cubic Li-Lu-Pd compound Li5Lu3Pd8 (space group Pm-3m, #221); a learned potential, quasi-harmonic to first order, on a structure that the potential relaxed and DFT didn't; thermal expansion coefficient along the c axis at room temperature from a machine-learned potential 15.2 ×10⁻⁶ K⁻¹